With r²SCAN+rVV10, we obtain for a single F atom adsorbed on Os(0001) a distance to the nearest Os atom (at its lowest site) of 1.93 Å, a height above the clean surface's outermost atom (at its lowest site) of 1.98 Å, a Bader charge (at its lowest site) of -0.62 e and a magnitude of its Hirshfeld spin moment (at its lowest site) of 0.00 μB.